amorphous Si3N4, surface groups: 4.3 NH2/nm² + 4.3 NH/nm², iodoethane adsorbed, supercell area of 1.16 nm²
functional: transition-state theory on ωB97M-V//r²SCAN+rVV10
remark: not checked against measurements; one patch of a glass that a learned potential made; the slab has a lower form
Arrhenius activation energy of molecular desorption (250 °C): 0.52 eV
log10 of the rate constant of molecular desorption in s⁻¹ (150 °C): 10.2
log10 of the rate constant of molecular desorption in s⁻¹ (250 °C): 11.4
log10 of the rate constant of molecular desorption in s⁻¹ (350 °C): 12.2
log10 of the rate constant of molecular desorption in s⁻¹ (450 °C): 12.8